We ran GGA-PBE on LaFeNi4 in Cmmm and found that its theoretical density is 8.08 g/cm3, its decomposition energy ΔEd (compound minus competing phases) is 15 meV atom⁻¹, its E_coh is 4.93 eV/atom and its density of states at the Fermi level is 0.64 per eV per atom.

We ran r²SCAN on CsTlHfO3 in Ama2 and found that its average volume per atom is 20 A^3/atom.

We ran r²SCAN+U+rVV10 on hexagonal RbMnCl3 in P63/mmc and found that its largest altermagnetic band splitting is 0.03 eV and its energy by which the lowest altermagnetic ordering is favored over its best non-AM competitor is 6.9 meV per magnetic atom.

We ran r²SCANh on Cs2NbSCl5 in I4mm and found that its calculated minimum direct energy gap is 3.03 eV and its theoretical density is 3.34 g/cm3.

When BaCuF5 in C2/c is calculated with r²SCAN, the average volume per atom is 14 A^3/atom.

When MnCo in Pm-3m is calculated with r²SCAN, the theoretical density is 8.25 g/cm3, the E_coh is 4.10 eV/atom and the density of states at the Fermi level is 0.74 per eV per atom.

When Fe2GeSe5 in C2 is calculated with BEEF-vdW, the net magnetic moment μ is 0.0 Bohr magnetons per atom.

When P in Imma is calculated with GGA-PBE, the net magnetic moment μ is 0.0 Bohr magnetons per atom.

We ran r²SCAN on TiVNiZn in F-43m and found that its formation energy from the elements is -0.3 eV/atom.

We ran r²SCAN+rVV10 on BeHPO4·6H2O in P1 and found that its formation energy from the elements is -1.4 eV/atom.

When Li3VO4 in P2/c is calculated with GGA-PBE, the theoretical density is 3.24 g/cm3 and the E_coh is 5.11 eV/atom.

When CoCrO(PO4) in C2/c is calculated with r²SCAN+U, the calculated minimum direct energy gap is 2.70 eV.